DFT-PBE gives VSi₃C₄ in P3m1, #156 a volume of 10.9 Å³ per atom.